isolated slab with 5 metal-atom layers built from bulk antipolar Pbca Hf0.5Zr0.5O2 in the (100) orientation, pristine surface, alternating planes of hafnium and zirconium, indexed using lattice parameters 10.0, 5.2 and 5.1 Å by HSE06 on r²SCAN+rVV10 geometries (remark: not checked against measurements; the k-mesh can miss a band edge) → electron affinity χ referenced to the bulk CBM on the side with the higher vacuum level 3.25 eV, depth of the bulk conduction band minimum below vacuum on the lower-vacuum-level side 2.96 eV
unsupported (-101) nanosheet comprising 8 cationic layers of m-HfO2 (P21/c), 3 O adsorbed as peroxide per 35 Å² cell on each surface by one-shot HSE06 on r²SCAN+rVV10 orbitals and geometries (remark: not checked against measurements; the k-mesh can miss a band edge) → electron affinity measured from the bulk E_C to the mean of the two surface vacuum levels 3.44 eV
polar o-phase (Pca21) ZrO2 (110) film with 8 layers of metal ions and vacuum on both sides, polar axis ∥ c, double-sided HF adsorption at 1 per 37 Å² per face by HSE06 on r²SCAN+rVV10 geometries (remark: not checked against measurements; sensitive to the arrangement of H; the k-mesh can miss a band edge) → electron affinity measured from the bulk E_C to the mean of the two surface vacuum levels 2.79 eV
free-standing wurtzite (P6_3mc) ZnO(10-10) slab with 6 cation layers, (2×1) surface cell of 34 Å², 1 NH3 adsorbed per side by one-shot HSE06 on r²SCAN+rVV10 orbitals and geometries (remark: not checked against measurements; sensitive to the arrangement of H; the k-mesh can miss a band edge) → electron affinity χ referenced to the bulk CBM on the side with the higher vacuum level 2.57 eV, depth of the bulk conduction band minimum below vacuum on the lower-vacuum-level side 2.54 eV
6-cation-layer brookite TiO2(001) slab in vacuum, indices referred to a 9.2 × 5.4 × 5.1 Å cell, in-plane lattice parameters optimized, as-cut areas used, clean surfaces by one-shot HSE06 on r²SCAN+rVV10 orbitals and geometries (remark: not checked against measurements; one-shot gaps come out too wide in this compound; the k-mesh can miss a band edge) → electron affinity E_vac − E_C (avg. of both sides) 3.89 eV, computed band gap E_g (counting any surface states) 4.35 eV
free-standing (0001) film of 6 cation layers cut from layered hexagonal (P63/mmc) AlN, indices in the a, b, c = 3.3, 3.3, 4.1 Å setting, adsorbate-free by r²SCAN+rVV10 (remark: not checked against measurements; the k-mesh can miss a band edge) → electron affinity measured from the bulk E_C to the mean of the two surface vacuum levels 0.97 eV
8-cation-layer CeO2(110) slab (fluorite, Fm-3m) in vacuum, clean film held at -2% biaxial lattice strain by one-shot HSE06 on r²SCAN+rVV10 orbitals and geometries (remark: not checked against measurements; one-shot gaps come out too wide in this compound; the k-mesh can miss a band edge) → electron affinity E_vac − E_C (avg. of both sides) 1.46 eV, computed band gap E_g (counting any surface states) 4.13 eV